With r²SCAN, we obtain for PtWZr$_6$ (#139) (-2.4% uniaxial deformation along [110]) a volume of 21 Å³ per atom.
Calculations on ZrTeHBr (#160) with MACE-MPA-0+D3(BJ) (machine-learned potential) yield a volume of 21 Å³ per atom.
With HSE, we obtain for Ca2In3GaTe8 (Pm) (+3.6% biaxial strain in the (010) plane) a volume of 36 Å³ per atom.
Calculations on Al$_3$CuRhPt (#25) with HISS yield a volume of 16 Å³ per atom.